Calculated properties

## monoclinic Zr6C3ON2 in C2/m
r2SCAN results
worst-axis resistivity scaling figure of merit ρ0 × λ: 19.3 ×10⁻¹⁶ Ω m²

## monoclinic Cr2NiAg2S6 in C2/m
r2SCAN results
band-gap shift per unit pressure: 33.9 meV/GPa
theoretical band gap volume deformation potential: -1.17 eV
theoretical volume deformation potential of the minimum direct band gap: -0.25 eV
d(log moment)/d(log volume): 0.12
bulk modulus: 34.4 GPa

## Cu2PuO2(PO4)2 in C2/m
r²SCAN+U results
principal EFG component Vzz at the Cu site: -14.8 ×10²¹ V/m²
EFG asymmetry parameter η at the Cu site: 0.15
size of the Cu NMR quadrupolar coupling CQ: 78.7 MHz
max. NQR freq. (Cu): 39.5 MHz
principal EFG component Vzz at the P site: -2.57 ×10²¹ V/m²
EFG asymmetry parameter η at the P site: 0.61

## monoclinic Pd3NiHf3As4 in Pm
r2SCAN results
principal EFG component Vzz at the Ni site: -0.97 ×10²¹ V/m²
EFG asymmetry parameter η at the Ni site: 0.94
size of the Ni NMR quadrupolar coupling CQ: 3.81 MHz
max. NQR freq. (Ni): 2.17 MHz

## orthorhombic RuMnLa in Imma
r2SCAN results
closest Mn–Ru contact distance: 2.71 angstrom
closest La–Ru contact distance: 2.74 angstrom

## rhombohedral SrMnC2O6 in R-3
r²SCAN+U results
cell volume per atom: 12.1 Å3/atom

## triclinic FeP4O11 in P-1
HSE06 results
theoretical lowest direct bandgap: 3.96 eV

## monoclinic RuCa2SbO6 in P2_1/c
r2SCAN results
elastic constant C11: 244 GPa
elastic constant C12: 149 GPa
elastic constant C13: 106 GPa
elastic constant C22: 292 GPa
elastic constant C23: 116 GPa
elastic constant C33: 294 GPa

## triclinic C22H24O8 in P-1
r²SCAN + SOC results
valence-band spin splitting: 0.00 meV
VB spin-splitting coefficient α: 0.00 eV Å
conduction-band spin splitting Δc: 0.00 meV
coefficient α of the linear-in-k spin splitting in the conduction band: 0.00 eV Å

## Pd2ZnIn in Fm-3m
r2SCAN results
remark: metallic, and in good metals electrons carry most of the heat
Pugh's ratio B/G: 5.46
longitudinal wave velocity: 4.18 km/s
shear wave velocity: 1.61 km/s
average sound speed v_avg: 1.82 km/s
Debye temperature (ΘD): 216 K
κph,min: 0.65 W/mK

## trigonal CrCoNaF6 in P-31c
HSE06 results
magnitude of the largest Co magnetic moment within atomic spheres: 2.66 μB
magnitude of the largest Cr magnetic moment within atomic spheres: 2.44 μB

## tetragonal Zn2MgLa3 in P4/mmm
r2SCAN results
hyperbolic bandwidth: 0.00 eV
mean imaginary part of the interband dielectric function from 800 to 2500 nm: 36